Task: estimate the r2SCAN result for La2Pd4PtAu3Ag2 [Pm, monoclinic].
Answer: ρ_calc 12.31 g/cc, avg. NN distance r_NN 2.855 angstrom, a 5.455 angstrom, lattice parameter b 5.485 angstrom, lattice parameter c 7.690 angstrom and β (conventional cell) 90.26 deg

Task: estimate the r²SCAN+D3(BJ) result for NbPt2S2Se4 [P3m1].
Answer: ρ_calc 7.528 g/cc, avg. NN distance r_NN 2.489 angstrom, a 3.595 angstrom, lattice parameter c 17.01 angstrom and mean bond length between the Nb site and its 6 nearest neighbours 2.569 angstrom

Task: estimate the r2SCAN result for La2Ag2SbP [P-6m2, hexagonal].
Answer: ρ_calc 7.191 g/cc, avg. NN distance r_NN 2.838 angstrom, a 4.525 angstrom, lattice parameter c 8.416 angstrom and mean bond length between the Ag site and its 3 nearest neighbours 2.613 angstrom

Q: What does r2SCAN give for InGa3Sb3As [P3m1]?
A: The ρ_calc is 5.498 g/cc, the avg. NN distance r_NN is 2.614 angstrom, the a is 4.316 angstrom, the lattice parameter c is 14.31 angstrom and the mean bond length between the Sb site and its 4 nearest neighbours is 2.691 angstrom.

Q: What does r2SCAN give for Ba6S5 [C2/m]?
A: The ρ_calc is 4.096 g/cc, the avg. NN distance r_NN is 3.178 angstrom, the a is 7.879 angstrom, the lattice parameter b is 13.64 angstrom, the lattice parameter c is 7.875 angstrom and the β (conventional cell) is 109.5 deg.

Task: estimate the r2SCAN result for W2CoNi [Pmm2, orthorhombic].
Answer: ρ_calc 15.60 g/cc, avg. NN distance r_NN 2.582 angstrom, a 2.648 angstrom, lattice parameter b 4.253 angstrom, lattice parameter c 4.586 angstrom and mean bond length between the Co site and its 12 nearest neighbours 2.627 angstrom

Q: What does r2SCAN give for C3Si5 [R3m, rhombohedral]?
A: The ρ_calc is 3.030 g/cc, the avg. NN distance r_NN is 1.938 angstrom, the a is 3.174 angstrom, the lattice parameter c is 33.26 angstrom and the mean bond length between the C site and its 4 nearest neighbours is 1.918 angstrom.

Task: estimate the HSE06 result for Li2CuRh3S6 [R-3].
Answer: ρ_calc 5.202 g/cc, avg. NN distance r_NN 2.435 angstrom, a 6.129 angstrom, lattice parameter c 17.03 angstrom, mean Li–neighbor distance (8 nearest neighbors) 2.664 angstrom and mean Cu–neighbor distance (8 nearest neighbors) 2.658 angstrom